W6Mn23 (P1) / r2SCAN meta-GGA / formation energy 0.1 eV per atom
monoclinic CoNiPd2 intermetallic (P2/m, monoclinic) / PBEsol+DMFT at 600 K with a fixed double counting, paramagnetic / paramagnet's gap by DMFT 0.0 eV / mass enhancement by DMFT 3.17 / electronic heat capacity coefficient γ by DMFT, per formula unit 99.9 mJ/(mol K²) / largest instantaneous local moment along one axis by DMFT 1.94 μB / paramagnet's largest lasting local moment along one axis by DMFT 1.69 μB